Calculated properties

Within r2SCAN+rVV10, the reaction [C4H9O3P]H* + HfCl4 → [C4H9O3P]HfCl3* + HCl at a full inhibitor layer of butylphosphonic acid (bound by BuPO3H2 + OH* → PC4H10O3* + H2O; 5.4 per nm²), less one molecule per cell, on a-Al₂O₃ slab with 7.2 surface OH per nm² (slab cell with a surface area of 1.11 nm²) (remark: one patch of a glass that a learned potential made; the reference layer relaxed to a lower form; the slab has a lower form) is found to have an interatomic distance between the reacting hydrogen and chlorine atoms at the transition state of 1.39 Å, an interatomic distance between the reacting hafnium and oxygen atoms at the transition state of 2.03 Å, an interatomic distance between the reacting oxygen and hydrogen atoms at the transition state of 1.51 Å and an interatomic distance between the reacting hafnium and chlorine atoms at the transition state of 2.77 Å.